DFT results

With DFT-PBEsol, we obtain for LiYPdSn in F-43m an elastic stiffness constant C44 of 69.19 GPa, a Poisson's ratio ν_H in the Hill approximation of 0.261, a polycrystalline longitudinal elastic wave velocity v_l of 4.725 km s⁻¹, a transverse elastic wave velocity in the polycrystal of 2.687 km s⁻¹ and an elastic-constant Debye temperature T_D of 336.9 K.
Calculations on BaNi2Cd in R-3m with PET-OMat-S (machine-learned potential) yield an elastic stiffness constant C44 of 11.52 GPa, a Poisson's ratio ν_H in the Hill approximation of 0.344, a polycrystalline longitudinal elastic wave velocity v_l of 3.461 km s⁻¹, a transverse elastic wave velocity in the polycrystal of 1.688 km s⁻¹ and an elastic-constant Debye temperature T_D of 196.9 K.
Calculations on Cr₂MnZr in No. 216 with DFT-PBEsol yield an elastic stiffness constant C44 of 44.82 GPa, a Poisson's ratio ν_H in the Hill approximation of 0.344, a polycrystalline longitudinal elastic wave velocity v_l of 6.199 km s⁻¹, a transverse elastic wave velocity in the polycrystal of 3.020 km s⁻¹ and an elastic-constant Debye temperature T_D of 428.2 K.
Calculations on CdIn₄P₄Se in No. 160 with MACE-MPA-0 (machine-learned potential) yield an elastic stiffness constant C44 of 19.14 GPa, a Poisson's ratio ν_H in the Hill approximation of 0.329, a polycrystalline longitudinal elastic wave velocity v_l of 4.430 km s⁻¹, a transverse elastic wave velocity in the polycrystal of 2.238 km s⁻¹ and an elastic-constant Debye temperature T_D of 248.4 K.
With PET-MAD-S 1.6 (machine-learned potential), we obtain for IrPZr in No. 189 an elastic stiffness constant C44 of 78.63 GPa, a Poisson's ratio ν_H in the Hill approximation of 0.311, a polycrystalline longitudinal elastic wave velocity v_l of 5.229 km s⁻¹, a transverse elastic wave velocity in the polycrystal of 2.738 km s⁻¹ and an elastic-constant Debye temperature T_D of 365.8 K.
Calculations on HfInTi₂ in No. 123 with PET-MAD-S 1.6 (machine-learned potential) yield an elastic stiffness constant C44 of 61.44 GPa, a Poisson's ratio ν_H in the Hill approximation of 0.298, a polycrystalline longitudinal elastic wave velocity v_l of 4.339 km s⁻¹, a transverse elastic wave velocity in the polycrystal of 2.327 km s⁻¹ and an elastic-constant Debye temperature T_D of 289.3 K.
With DFT-PBEsol, we obtain for AlIrRhZn in No. 216 an elastic stiffness constant C44 of 127.4 GPa, a Poisson's ratio ν_H in the Hill approximation of 0.289, a polycrystalline longitudinal elastic wave velocity v_l of 5.547 km s⁻¹, a transverse elastic wave velocity in the polycrystal of 3.020 km s⁻¹ and an elastic-constant Debye temperature T_D of 424.1 K.
With PET-OMat-S (machine-learned potential), we obtain for Y3PdCd2 in P4/mmm an elastic stiffness constant C44 of 30.13 GPa, a Poisson's ratio ν_H in the Hill approximation of 0.330, a polycrystalline longitudinal elastic wave velocity v_l of 3.823 km s⁻¹, a transverse elastic wave velocity in the polycrystal of 1.927 km s⁻¹ and an elastic-constant Debye temperature T_D of 220.8 K.
Calculations on N₄RuTa₃ in No. 164 with PET-MAD-S 1.6 (machine-learned potential) yield an elastic stiffness constant C44 of 219.9 GPa, a Poisson's ratio ν_H in the Hill approximation of 0.250, a polycrystalline longitudinal elastic wave velocity v_l of 6.231 km s⁻¹, a transverse elastic wave velocity in the polycrystal of 3.596 km s⁻¹ and an elastic-constant Debye temperature T_D of 543.0 K.
With PET-OMAD-S (machine-learned potential), we obtain for Al₂Bi₄SnZn in No. 121 an elastic stiffness constant C44 of 23.88 GPa, a Poisson's ratio ν_H in the Hill approximation of 0.303, a polycrystalline longitudinal elastic wave velocity v_l of 3.055 km s⁻¹, a transverse elastic wave velocity in the polycrystal of 1.623 km s⁻¹ and an elastic-constant Debye temperature T_D of 168.3 K.
With MACE-MPA-0 (machine-learned potential), we obtain for BaBr₂Sr in No. 166 (remark: doubtful: it relaxed to a cell whose proportions differ from the given one's by over 8%) an elastic stiffness constant C44 of 1.05 GPa, a Poisson's ratio ν_H in the Hill approximation of 0.385, a polycrystalline longitudinal elastic wave velocity v_l of 1.996 km s⁻¹, a transverse elastic wave velocity in the polycrystal of 0.864 km s⁻¹ and an elastic-constant Debye temperature T_D of 78.90 K.
Calculations on Ge₂TaV₂Zr in No. 99 with PET-OMat-S (machine-learned potential) yield an elastic stiffness constant C44 of 94.79 GPa and a Poisson's ratio ν_H in the Hill approximation of 0.358.
Calculations on BaGaGeZn₂ in No. 119 with PET-MAD-S 1.6 (machine-learned potential) yield an elastic stiffness constant C44 of 0.83 GPa, a Poisson's ratio ν_H in the Hill approximation of 0.419, a polycrystalline longitudinal elastic wave velocity v_l of 3.220 km s⁻¹, a transverse elastic wave velocity in the polycrystal of 1.201 km s⁻¹ and an elastic-constant Debye temperature T_D of 145.2 K.
With SevenNet-0 (machine-learned potential), we obtain for CuNiSn₄ in No. 123 an elastic stiffness constant C44 of 9.81 GPa, a Poisson's ratio ν_H in the Hill approximation of 0.400, a polycrystalline longitudinal elastic wave velocity v_l of 3.276 km s⁻¹, a transverse elastic wave velocity in the polycrystal of 1.339 km s⁻¹ and an elastic-constant Debye temperature T_D of 161.1 K.
With MACE-MPA-0 (machine-learned potential), we obtain for HfO₆Sb₂Sr in No. 146 an elastic stiffness constant C44 of 13.10 GPa, a Poisson's ratio ν_H in the Hill approximation of 0.316, a polycrystalline longitudinal elastic wave velocity v_l of 3.541 km s⁻¹, a transverse elastic wave velocity in the polycrystal of 1.838 km s⁻¹ and an elastic-constant Debye temperature T_D of 234.4 K.
Calculations on Cl₄Fr₂INbSe in No. 107 with PET-MAD-S 1.6 (machine-learned potential) yield an elastic stiffness constant C44 of 11.01 GPa, a max. Γ phonon freq. (computed cell) of 338.1 cm^-1, an E_mix (ref. Fr₂NbSeCl₅ and Fr₂NbSeI₅, both I4mm) of -2.581 meV/atom, a Poisson's ratio ν_H in the Hill approximation of 0.280, a polycrystalline longitudinal elastic wave velocity v_l of 2.284 km s⁻¹ and a transverse elastic wave velocity in the polycrystal of 1.264 km s⁻¹.